Computed values

formula & case & functional & remark & result \\
\hline
InGaZnO$_4$ in a low-density amorphous state at 5.53 g/cm³ & O atom (bonded to 2 Ga and 2 Zn at 1.86 to 2.29 Å), defect-free, quenched sample 3 & LAK on r2SCAN geometries & such values missed their lab check; a learned potential made the glass & ¹⁷O quadrupolar coupling constant C_Q -2.10 MHz \\
O(2×1)/Mo(110) with threefold-hollow adsorption at θ_O = 0.5 & S atom (bonded to 3 O and C) of intact adsorbed MeSO3H, coverage 0.89 per nm² & r2SCAN+rVV10 & at best metastable, as a reacted form is lower & shortest S-O bond distance 1.42 Å; longest S–O bond length 1.54 Å; sulfur–carbon bond length 1.76 Å; Δz above the uppermost heavy atom of the adsorbate-free surface 2.4 Å \\
gas-phase dissociative ionization e⁻ + GeH3Ph → GeH2Ph + H⁺ + 2 e⁻ & - & PBE0-D3(BJ)//ωB97X-D3(BJ) & not checked against measurements & 0 K thermochemical limit for the reaction 17.00 eV \\
Mn at the coincidence interface of Mo(110) with Ta-terminated WC-type TaN(0001) & one solute atom per 1.05 nm², matched at 15:14 surface cells, rotated by 0.4°, TaN strained by 1.4% and -0.7% & PBEsol & the same calculation in r2SCAN missed its lab check; an idealized interface, with no sites tried inside the TaN & Rice-Wang ΔW$_{sep}$ per solute, solute retained on the cleaved TaN surface (< 0 embrittling) 0.43 eV \\